{"formula": "AgLi2Sb", "sg": "Fm-3m, no. 225", "xc": "DFT-r2SCAN", "density of states within about 0.2 eV of the Fermi energy [states/eV per atom]": 0.258, "mean Fermi velocity ⟨v_F⟩ [10⁵ m/s]": 5.914}
{"formula": "WZrS4", "case": "2D sheet, uniaxial strain of +0.5% in the sheet plane, transverse to the shortest primitive vector", "xc": "DFT-PBE", "density of states within about 0.2 eV of the Fermi energy [states/eV per atom]": 0.577, "E_strained − E_unstrained [meV per atom]": 0.149, "uniaxial stress (tension positive) [N/m]": 0.441}
{"formula": "Ta3Mo3N4", "sg": "P4mm, no. 99", "case": "-0.5% axial strain in the [110] direction", "xc": "DFT-PBE", "density of states within about 0.2 eV of the Fermi energy [states/eV per atom]": 0.330, "E_strained − E_unstrained [meV per atom]": 0.518, "tension-positive uniaxial stress [GPa]": -3.032}
{"formula": "CoCu", "sg": "Pmm2, no. 25", "case": "+0.75% isotropic strain within the (001) plane", "xc": "DFT-PBE", "density of states within about 0.2 eV of the Fermi energy [states/eV per atom]": 1.073, "electron spin polarization in an energy window around E_F [%]": -68.70, "largest on-site spin moment [μ_B]": 1.583}
{"formula": "InWO3", "sg": "Pm-3m, no. 221", "case": "+0.75% axial strain in the [001] direction", "xc": "LAK", "remark": "doubtful", "density of states within about 0.2 eV of the Fermi energy [states/eV per atom]": 0.236}
{"formula": "Ta2B (ditantalum boride)", "sg": "I4/mcm, no. 140", "case": "in the unit cell of Mo2B", "xc": "DFT-PBEsol", "density of states within about 0.2 eV of the Fermi energy [states/eV per atom]": 0.439}
{"formula": "B2 BeCo", "xc": "DFT-PBE", "density of states within about 0.2 eV of the Fermi energy [states/eV per atom]": 0.951, "mean Fermi velocity ⟨v_F⟩ [10⁵ m/s]": 3.487, "electron spin polarization in an energy window around E_F [%]": -51.13, "largest on-site spin moment [μ_B]": 0.357, "Drude plasma energy ħω_p averaged over directions [eV]": 6.990, "ρ × λ (directional average) [10⁻¹⁶ Ω m²]": 4.818}
{"formula": "HFeO2", "sg": "Cmcm, no. 63", "xc": "DFT-PBEsol", "density of states within about 0.2 eV of the Fermi energy [states/eV per atom]": 0.617, "electron spin polarization in an energy window around E_F [%]": -97.97, "largest on-site spin moment [μ_B]": 0.926, "observed": "HFeO2 (α (goethite), Pnma): ordered moment 4 μB (for Fe)"}
{"formula": "ordered InHf0.5Zr0.5Si", "sg": "P-3m1, no. 164", "xc": "PW91", "density of states within about 0.2 eV of the Fermi energy [states/eV per atom]": 0.736}
{"formula": "VMoSTe3", "sg": "P3m1", "case": "on the lattice of WMoSTe3", "xc": "DFT (LDA)", "remark": "doubtful", "density of states within about 0.2 eV of the Fermi energy [states/eV per atom]": 0.360, "electron spin polarization in an energy window around E_F [%]": -13.36}
{"formula": "NbMo2", "sg": "P-3m1", "xc": "DFT-PBEsol", "density of states within about 0.2 eV of the Fermi energy [states/eV per atom]": 0.536, "G_Hill [GPa]": 104.5, "Young's modulus E in the Hill approximation [GPa]": 275.0, "stiffness matrix element C11 [GPa]": 386.5, "stiffness matrix element C12 [GPa]": 173.1, "stiffness matrix element C13 [GPa]": 194.3}
{"formula": "TaSn2S6", "sg": "P-3m1, no. 164", "xc": "PBE+D3(BJ)", "density of states within about 0.2 eV of the Fermi energy [states/eV per atom]": 0.232}
{"formula": "Heusler MnRu2Si", "sg": "Fm-3m, no. 225", "xc": "DFT-r2SCAN", "density of states within about 0.2 eV of the Fermi energy [states/eV per atom]": 0.524, "mean Fermi velocity ⟨v_F⟩ [10⁵ m/s]": 3.803, "electron spin polarization in an energy window around E_F [%]": 88.26, "largest on-site spin moment [μ_B]": 3.361}
{"formula": "ZrTiC2", "sg": "R-3m", "xc": "DFT-PBEsol", "density of states within about 0.2 eV of the Fermi energy [states/eV per atom]": 0.154, "mean Fermi velocity ⟨v_F⟩ [10⁵ m/s]": 5.479, "Drude plasma energy ħω_p averaged over directions [eV]": 3.405, "intraband plasma frequency ω_p (E ∥ ab) [eV]": 3.341, "ω_p ∥ c [eV]": 3.528, "ρ × λ (directional average) [10⁻¹⁶ Ω m²]": 26.75}
{"formula": "NbMoSe4", "sg": "Cm, no. 8", "case": "-0.75% axial strain in the [100] direction", "xc": "rev-vdW-DF2", "density of states within about 0.2 eV of the Fermi energy [states/eV per atom]": 0.615, "E_strained − E_unstrained [meV per atom]": 0.270, "tension-positive uniaxial stress [GPa]": -0.439}
{"formula": "Pd2Cu2InSnBi2", "sg": "P3m1, no. 156", "case": "[1-100]–[0001] shear strain: +3.38%", "xc": "DFT-r2SCAN", "density of states within about 0.2 eV of the Fermi energy [states/eV per atom]": 0.342, "E_strained − E_unstrained [meV per atom]": 3.477, "shear component of the stress tensor [GPa]": 1.606}
{"formula": "Cu2CdSnO4", "sg": "P-3m1", "case": "+2.4% biaxial strain in the (0001) plane", "xc": "DFT-PBEsol", "remark": "doubtful", "density of states within about 0.2 eV of the Fermi energy [states/eV per atom]": 0.440}
{"formula": "L10 PtZn", "case": "(001) plane strained biaxially by +1%, remaining dimensions unchanged", "xc": "WC", "density of states within about 0.2 eV of the Fermi energy [states/eV per atom]": 0.222, "mean Fermi velocity ⟨v_F⟩ [10⁵ m/s]": 10.96}
{"formula": "Bi2TiAlO6", "sg": "P4/mmm, no. 123", "xc": "AM05", "density of states within about 0.2 eV of the Fermi energy [states/eV per atom]": 0.301}
{"formula": "Pb2GaVO6", "sg": "P4/mmm, no. 123", "case": "P = 4 GPa", "xc": "revPBE", "density of states within about 0.2 eV of the Fermi energy [states/eV per atom]": 0.046}
{"formula": "HfZrN2", "sg": "P4/mmm", "case": "-2% biaxial strain in the (001) plane", "xc": "DFT (LDA)", "density of states within about 0.2 eV of the Fermi energy [states/eV per atom]": 0.290, "mean Fermi velocity ⟨v_F⟩ [10⁵ m/s]": 10.49, "E_strained − E_unstrained [meV per atom]": 22.46, "mean biaxial stress (tension positive) [GPa]": -16.11}
{"formula": "Ag2Cu2Al3", "sg": "I4mm, no. 107", "case": "+1% isotropic strain within the (001) plane", "xc": "WC", "density of states within about 0.2 eV of the Fermi energy [states/eV per atom]": 0.219}
{"formula": "HfSe2 (hafnium diselenide)", "sg": "P6_3/mmc, no. 194", "xc": "rVV10", "remark": "doubtful", "density of states within about 0.2 eV of the Fermi energy [states/eV per atom]": 0.128}
{"formula": "orthorhombic platinum silicide", "case": "-3.6% isotropic strain within the (001) plane", "xc": "DFT-r2SCAN", "density of states within about 0.2 eV of the Fermi energy [states/eV per atom]": 0.253, "E_strained − E_unstrained [meV per atom]": 37.39, "mean biaxial stress (tension positive) [GPa]": -11.29}